When the reaction O3* → O2* + O* on Ru(10-15) precovered with 1.8 (Cp) per nm² (1.69 nm² cell) is calculated with optB88-vdW//rev-vdW-DF2 (remark: the same calculation in rev-vdW-DF2 missed its lab check on clean surfaces' barriers; the layer rearranges into a higher form than its reference, and a lower one may exist; no saddle, as the path falls straight to the products; a reactant or product has no intact minimum), the E_max(proposed path) − E(gas-phase reactant) is -4.02 eV. When the band of the Si-O stretch of OH bonded to Si (one mode per cell) at the reacting site after the step O-H* + MoO2Cl2 → O-MoO2Cl* + HCl on Si(100)-(2×1), with one OH and one H on each dimer, and every OH on the same side of the row (1.2 nm² cell) is calculated with rev-vdW-DF2 (remark: the product may have lower forms), the bond length averaged over the stretching bonds is 1.680 Å. We ran LAK on r²SCAN geometries on heavily Br-doped In2O3 (Ia-3) with 2.08% substitution on the O sublattice (9.5×10²⁰ cm⁻³) (neutral dopants arranged periodically, fixed undoped r2SCAN cell, without spin-orbit interaction) (remark: not checked against measurements) and found that its doping-induced shift of the lowest sublevel of the split valence band edge is -0.116 eV, its spectral weight (SW) of the lowest of the levels split from the top of the valence band is 9 %, its energy shift upon doping of the second-lowest component of the split valence band maximum is -0.022 eV, its share of the valence-band-edge spectral weight in the second-lowest split level is 74 %, its change on doping of the energy of the third-lowest level split off the valence band edge is 0.065 eV and its third-lowest split VB-edge level spectral weight is 9 %. We ran HSE on Ga-site K (K_Ga) in GaAl7N8 (space group Cm) (ordered alloy) (remark: a further charge may be stable) and found that its upper limit of the stable charge-state range is 2 e and its minimum stable charge state is -2 e.